| Crystal | Symmetry | Case | Theory | Result |
|---|---|---|---|---|
| Mg2O3S3ScW | P1 | - | DFT-HSE06 | heat of formation -1.9 eV per atom |
| pyrophyllite dehydroxylate (Al2O11Si4) | - | +2.25% biaxial strain in the (001) plane, other dimensions held | G0W0+BSE | binding energy of the first direct exciton 1.122 eV; lowest optically allowed excitonic transition energy 5.953 eV; refractive index at 589 nm including excitonic effects 1.578 |